Simulation summary

AlHgSbTe in No. 160 by r2SCAN+rVV10 -> density 6.26 g/cm³, energy above competing phases 42 meV/atom, cohesive energy 2.66 eV/atom
Co$_2$Fe$_{15}$Nd$_2$ in No. 166 by r2SCAN -> density 7.73 g/cm³, energy above competing phases 110 meV/atom, states at Fermi level 0.64 per eV per atom
InS$_3$Sc in No. 70 by r2SCAN+rVV10 -> density 3.86 g/cm³, energy above competing phases 61 meV/atom, cohesive energy 4.65 eV/atom
BaO$_6$OsRb$_2$ in No. 148 by r2SCAN -> density 5.60 g/cm³, energy above competing phases 4 meV/atom, cohesive energy 4.66 eV/atom
Ta8Os in R-3 by r2SCAN+rVV10 -> density 17.46 g/cm³, energy above competing phases 8 meV/atom, cohesive energy 8.53 eV/atom, states at Fermi level 0.93 per eV per atom
B$_4$Cr$_3$ in No. 71 by r2SCAN -> density 5.77 g/cm³, energy above competing phases 11 meV/atom, cohesive energy 5.41 eV/atom, states at Fermi level 0.44 per eV per atom [experiment: density 5.8 g/cm³ (orthorhombic, D7b type, calculated from lattice constants)]
AgP$_2$ in No. 14 by r2SCAN -> density 4.96 g/cm³, energy above competing phases 0 meV/atom, cohesive energy 3.26 eV/atom [experiment: density 5.01 g/cm³]
CdCu$_2$Se$_3$SnTe in No. 8 by r2SCAN+rVV10 -> density 5.87 g/cm³, energy above competing phases 21 meV/atom, cohesive energy 3.32 eV/atom
CdInLi$_3$ in No. 160 by PBEsol -> density 4.56 g/cm³, energy above competing phases 5 meV/atom, states at Fermi level 0.29 per eV per atom
FeMgMnO$_6$Ta in No. 146 by r2SCAN+U -> density 6.28 g/cm³, energy above competing phases 38 meV/atom
SiSn$_2$Ti$_6$ in No. 189 by r2SCAN -> density 5.70 g/cm³, energy above competing phases 3 meV/atom, cohesive energy 4.85 eV/atom, states at Fermi level 0.50 per eV per atom
CdNa$_2$STe in No. 156 by r2SCAN -> density 4.01 g/cm³, energy above competing phases 2 meV/atom, cohesive energy 2.70 eV/atom
Ni$_3$Si$_6$U$_2$ in No. 65 by r2SCAN -> density 8.07 g/cm³, energy above competing phases -10 meV/atom, cohesive energy 5.40 eV/atom, states at Fermi level 0.47 per eV per atom
Ag$_3$AsSe$_4$ in No. 31 by r2SCAN+rVV10 -> density 6.03 g/cm³, energy above competing phases 39 meV/atom, cohesive energy 3.01 eV/atom
Fe3AlC in R-3m by r2SCAN -> density 6.18 g/cm³, energy above competing phases 118 meV/atom, cohesive energy 5.07 eV/atom, states at Fermi level 0.64 per eV per atom
Al2GeSe in I-42d by r2SCAN -> density 3.61 g/cm³, energy above competing phases 13 meV/atom, cohesive energy 3.84 eV/atom